According to r²SCAN+rVV10, the reaction O-H* + O-PCl2* → (O)2PCl* + HCl (later ligand exchange; following O-H* + PCl3 → O-PCl2* + HCl; the grafted P is bonded to one O of the surface) on amorphous SiO2 with 4.1 OH/nm² (periodic surface cell, 1.45 nm²) (remark: one patch of a glass that a learned potential made) has a transition-state Bader charge of the reacting P atom of 1.82 e and a transition-state Bader charge of the reacting Cl atom of -0.62 e.